{"compound": "Zn4FeMn", "space_group": "P4/mmm, no. 123", "system": "ε_[100] = +1.6%, uniaxial", "method": "HISS", "volume [Å³ per atom]": 14.6}
{"compound": "Zn4Cd2Se4STe", "space_group": "P1, no. 1", "method": "DFT (PBEsol)", "remark": "doubtful", "mean electronic relative permittivity": 7.466, "long-wavelength refractive index (mean over directions)": 2.732}
{"compound": "scandium(III) selenide (Sc2Se3)", "space_group": "Immm, no. 71", "system": "ε_[010] = -0.5%, uniaxial", "expt.": "unstrained Sc2Se3 (Fddd): band gap = 2.13 eV", "method": "revM06", "theoretical band gap [eV]": 3.02}
{"compound": "Au3Li3H4F2", "space_group": "Cm, no. 8", "method": "DFT (PBEsol)", "bulk modulus [GPa]": 46}
{"compound": "lead diselenide (PbSe2)", "space_group": "Pa-3, no. 205", "system": "+1.2% biaxial strain parallel to (111)", "method": "DFT (PBEsol)", "remark": "without LO-TO splitting", "top optical phonon [cm⁻¹]": 264}
{"compound": "SnY2CaO6", "space_group": "R3, no. 146", "method": "r2SCAN meta-GGA", "mean electron mass [electron masses]": 0.49}
{"compound": "InZnAgSe3", "space_group": "P1, no. 1", "method": "PET-OMAD-S (machine-learned potential)", "volume [Å³ per atom]": 25.6}
{"compound": "AlSc5N6", "space_group": "P2/m, no. 10", "method": "optPBE-vdW", "remark": "doubtful: the gap is so narrow that the bands may be inverted", "hole mass (harmonic mean over directions) [m_e]": 0.362}
{"compound": "ZnMnO3", "space_group": "R-3", "method": "DFT (PBEsol)", "largest spin moment on one atom [μB]": 2.530}
{"compound": "V2Ag2MgBaO8", "space_group": "P-3, no. 147", "system": "ε_[1-100] = +1.5%, uniaxial", "method": "PET-OMAD-S (machine-learned potential)", "energy relative to the unstrained cell [meV/atom]": 0.833, "uniaxial stress, positive in tension [GPa]": 1.335}
{"compound": "K2ScInO4", "space_group": "P2/m", "system": "on the lattice of K2TlInO4", "method": "r2SCAN meta-GGA", "mean distance to the nearest neighbour [Å]": 2.350, "mean distance from the Sc site to its 6 nearest neighbours [Å]": 2.206}
{"compound": "Zn2CdSe3", "space_group": "P31m, no. 157", "method": "r2SCAN meta-GGA", "energy of formation [eV per atom]": -0.80}
{"compound": "NbTiP2", "space_group": "P-3m1, no. 164", "method": "HSE06 hybrid DFT", "bulk modulus [GPa]": 172}
{"compound": "Ni2ZrMg", "space_group": "Fm-3m, no. 225", "system": "applied [001]–[110] shear of +2.25%", "method": "PET-MAD-S 1.6 (machine-learned potential)", "remark": "without LO-TO splitting", "top optical phonon [cm⁻¹]": 301}
{"compound": "BaPt2Zn2", "space_group": "I4/mmm", "method": "CHGNet 0.3.0 (machine-learned potential)", "remark": "without LO-TO splitting", "top optical phonon [cm⁻¹]": 130}
{"compound": "LiHg2TlSeS3", "space_group": "Cm", "method": "DFT (PBEsol)", "bulk modulus [GPa]": 43}
{"compound": "BiIn3Ba", "space_group": "Fmm2, no. 42", "method": "DFT-LDA", "density of states within about 0.4 eV of the Fermi level [states/eV per atom]": 0.462}
{"compound": "Al2CaC2", "space_group": "P-3m1, no. 164", "method": "PBE0", "theoretical smallest direct gap [eV]": 3.491}
{"compound": "A15 tungsten", "method": "HSE06 hybrid DFT", "lowest optical phonon at the zone centre (negative if imaginary) [cm⁻¹]": 99.77}
{"compound": "In6P3AsSb2", "space_group": "P3m1", "system": "-1.5% uniaxial strain along [1-100]", "method": "DFT (PBEsol)", "volume [Å³ per atom]": 28.6}
{"compound": "TaNb2N3", "space_group": "Imm2", "method": "SevenNet-l3i5+D3(BJ) (machine-learned potential)", "lowest optical phonon at the zone centre (negative if imaginary) [cm⁻¹]": 64.07}
{"compound": "ZnNiAs", "space_group": "P4/nmm, no. 129", "method": "GAM", "theoretical band gap [eV]": 0.00}
{"compound": "Si2CGe", "space_group": "P6_3mc, no. 186", "system": "-2.25% biaxial strain parallel to (0001)", "method": "PET-OMAD-S (machine-learned potential)", "volume [Å³ per atom]": 14.5}
{"compound": "Cr2LaSi2C", "space_group": "P4/mmm, no. 123", "system": "ε_[001] = -0.5%, uniaxial", "method": "r2SCAN meta-GGA", "density of states within about 0.2 eV of the Fermi level [states/eV per atom]": 0.560, "energy relative to the unstrained cell [meV/atom]": 0.284, "uniaxial stress, positive in tension [GPa]": -1.313}
{"compound": "In2Zn2Sc3Lu", "space_group": "I4mm, no. 107", "method": "rev-vdW-DF2", "remark": "doubtful: it includes the strain energy of another functional's geometry", "energy of formation [eV per atom]": -0.43}
{"compound": "PbCaSr2Te4", "space_group": "P2/m, no. 10", "system": "ε_[001] = +1.5%, uniaxial", "method": "r2SCAN meta-GGA", "lowest optical phonon at the zone centre (negative if imaginary) [cm⁻¹]": 41.27, "mean electronic relative permittivity": 7.000, "long-wavelength refractive index (mean over directions)": 2.646}
{"compound": "NiMo3Ta2", "space_group": "R-3m, no. 166", "system": "in the Ta2V3Ni lattice", "method": "DFT-LDA", "density of states within about 0.2 eV of the Fermi level [states/eV per atom]": 1.047}
{"compound": "Cu3AuCa2", "space_group": "Cm, no. 8", "method": "PET-OMat-S (machine-learned potential)", "shear modulus (Hill average) [GPa]": 24.32, "Young's modulus (Hill average) [GPa]": 64.26, "Poisson's ratio (Hill average)": 0.321, "longitudinal speed of sound in a polycrystal [km/s]": 3.740, "transverse speed of sound in a polycrystal [km/s]": 1.919, "elastic Debye temperature [K]": 237.3}
{"compound": "ZnNaRbF6", "space_group": "P312, no. 149", "method": "optPBE-vdW", "remark": "doubtful: a missing or small moment may come from starting with too little spin, or none", "energy of formation [eV per atom]": -2.10}
{"compound": "Sc4As3S", "space_group": "Cmmm, no. 65", "system": "in the Sc4As3Se lattice", "method": "DFT (PBEsol)", "density of states within about 0.2 eV of the Fermi level [states/eV per atom]": 0.243}
{"compound": "InPS3Se", "space_group": "P1, no. 1", "system": "ε_[001] = +3%, uniaxial", "method": "r2SCAN meta-GGA", "volume [Å³ per atom]": 26.3}
{"compound": "antiperovskite La3InO", "space_group": "Pm-3m", "method": "sX-LDA", "volume [Å³ per atom]": 25.5}